| Crystal | System | Method | Remark | Result |
|---|---|---|---|---|
| amorphous InZnO_x (In/Zn = 5/1) | O atom (bonded to 3 In; 2.69 Å from the defect) at two interstitial H from a split H2 (charge 0; as one H on metal and a hydroxyl; the metals nearest to either H are In at 1.8 Å, Zn at 2.3 Å, In at 2.6 Å, In at 2.8 Å and In at 3.2 Å) | DFT-r2SCAN | such values missed their lab check; a learned potential made the glass | ¹⁷O NMR quadrupolar coupling parameter C_Q 2.91 MHz; quadrupolar asymmetry 0.56 |
| O_i point defect near the interface of a-Al2O3 on a-InGaZn4O7 | host a-Al2O3, depth from interface 1: 4.4 Å, bonded neighbors: 3 Al at q = +2, 4 Al at q = -2 | HISS | one site in one model; the defect moves or rebonds away from this site; its depth differs with its charge; the same calculation in HSE06 missed its lab check | ε(+1/0) − E_VBM, a-InGaZn4O7 1.27 eV |